{"compound": "thermal (non-plasma) ALD of Mo on Mo(110): Mo((CH3)3CN)2(N(CH3)2)2 → O2 → CH3OH", "system": "doses: 10 Pa for 2 s then 100 Pa for 10 s then 100 Pa for 10 s, with 5 s purges", "method": "a mean-field microkinetic model on optB88-vdW//rev-vdW-DF2 (worse than guessing on published processes)", "remark": "this model missed its lab check; the model has no sink for the precursor's carbon, so any that stays limits growth; saturation is unsure, as dense layers rebuild the surface; no growth of Mo; that may be false, as this functional puts deposition too far uphill", "net Mo growth per cycle at 400 °C [atoms/nm²]": 0.0073}